We ran RPBE ΔSCF on r2SCAN+rVV10 geometries on a surface Ta atom (bonded to 5 N and H, and to C of the adsorbate; 0.7 Å below the adsorbate-free surface's top heavy atom) beside intact adsorbed SiMe2(NMe2)2 on distorted form of the adsorbate-free c-TaN(100) surface (coverage 0.65 per nm²) (remark: its lab check passed, but had no case like this; the thin slab distorts; the surface is metastable, as it has a lower form; partly dissociated, with a bond stretched by over 18%; the slab is probably too thin, so it may be 0.4 eV off; its calibration, in a metal, may not carry over) and found that its Ta 4f7/2 core-electron binding energy (CEBE) from EF on a scale anchored to one measured line is 23.70 eV.